First-principles data

- cesium bismuth fluoride Cs2BiF6 [P-3m1, #164], (10-10) surface, d_slab = 11.2 Å: r2SCAN+SOC (remark: doubtful: it includes the strain energy of another functional's geometry) γ_surf 0.17 J m⁻²
- V5Mo7 [C2/m]: HSE (remark: doubtful: it includes the strain energy of another functional's geometry) enthalpy of formation -0.13 eV per atom
- intermetallic Sc3NiZn2(110) slab [P4/mmm, #123], d_slab = 4.6 Å: HISS workfunction 3.56 eV
- sodium uranium oxide Na4UO5 [I4/m, #87], (001) surface, d_slab = 4.6 Å: SevenNet-0 (machine-learned potential) γ_surf 0.37 J m⁻²
- cadmium tin bromide Cd2SnBr6 [C2/m, #12], 2D form, 2 ML: HSE06+D3 E_vac − E_CBM 3.52 eV
- delta-Al3Ni2 [P-3m1], Li substituting for Al (6-fold site), 1 in 18: PET-OMat-S (machine-learned potential) energy of substitution 1.27 eV
- sodium cadmium antimonide NaCdSb [P4/nmm, #129], Cu atom occupying a Cd lattice site, sublattice concentration 1/8: optB86b-vdW (remark: doubtful: it includes the strain energy of another functional's geometry) energy of substitution 0.41 eV
- YFBr2, Te atom occupying a Br lattice site in a sheet, sublattice concentration 1/18: r²SCAN net μ_spin per cell 1 Bohr magnetons, max. atomic spin moment ms 0.667 Bohr magnetons
- La5YSb6 [C2/m], (010) surface, 20.4 Å film: HISS (remark: doubtful: it includes the strain energy of another functional's geometry) γ_surf 1.04 J m⁻²
- SrSn2Se3 [Pmc21], (010) surface, 11.0 Å film: MS1 (remark: doubtful: it includes the strain energy of another functional's geometry) γ_surf 0.29 J m⁻²
- NbTlOF4(100) slab [C2, #5], d_slab = 4.6 Å: r²SCAN E_vac − E_CBM 3.79 eV
- Hg6CdSeTe2S4 [Cm, #8]: GGA-PBEsol polycrystalline transverse sound velocity 1.373 km/s, Debye temperature from elastic wave velocities 151.7 K
- yttrium iron silicide Y2Fe3Si [P6_3/mmc, #194], Gd atom occupying an Y lattice site, sublattice concentration 1/12: r²SCAN (remark: doubtful) energy of substitution 0.51 eV
- VPt2Se4Te2 [C2/m], neutral Cu interstitial, 27-atom cell: r2SCAN+D3(BJ) mean density of states in a window of roughly ±0.4 eV centred on EF 0.316 states/eV per atom, spin polarization ratio near the Fermi energy 32.50 %, net μ_spin per cell 5.395 Bohr magnetons, max. atomic spin moment ms 1.795 Bohr magnetons
- Fe12CoNi3 [Pm-3m]: r²SCAN magnetic moment 2.37 μB/atom
- In4CdAs4Se [R3m, #160], Ge atom occupying an As lattice site (site 1 of 4), sublattice concentration 1/16: GGA-PBEsol (remark: doubtful: the moment doesn't fit the electron count, so bands are partly filled on this k-mesh) net μ_spin per cell 0.630 Bohr magnetons, max. atomic spin moment ms 0.122 Bohr magnetons
- HgCdPdK2Cl8 [Cm, #8]: revPBE0 (remark: doubtful: it includes the strain energy of another functional's geometry) ΔH_mix relative to K2PdHg2Cl8 (C2/m) and K2PdCd2Cl8 (C2/m) 6.407 meV atom⁻¹
- lithium calcium silver arsenide Li2CaAg2As2 [R-3m, #166], (10-11) surface, d_slab = 3.7 Å: SCAN+rVV10 workfunction 3.58 eV
- lanthanum nickel oxide La2Ni2O5 [C2/c, #15]: r²SCAN max. atomic spin moment ms 1.591 Bohr magnetons
- Ti3S4Te2 [C2/m]: r2SCAN+D3(BJ) enthalpy of formation -1.32 eV per atom
- intermetallic TiRh6Al5(010) slab [Cmmm, #65], d_slab = 19.0 Å: DFT-LDA calculated E_gap 0.00 eV
- intermetallic Ti4FeNi [Cmmm, #65]: r2SCAN+rVV10 mean density of states in a window of roughly ±0.2 eV centred on EF 0.994 states/eV per atom
- intermetallic Mn2CoIn [F-43m, #216], Zn atom occupying a Co lattice site, sublattice concentration 1/8: r²SCAN (remark: doubtful) energy of substitution 0.10 eV
- Cs2HOCl [P21/m]: MACE-MPA-0 (machine-learned potential) Voigt–Reuss–Hill shear modulus 5.63 GPa, polycrystalline Young's modulus (Hill) 14.70 GPa, Poisson's ratio from the Hill-averaged bulk and shear moduli 0.304, longitudinal sound velocity vl (polycrystalline) 2.380 km/s, polycrystalline transverse sound velocity 1.262 km/s, Debye temperature from elastic wave velocities 135.3 K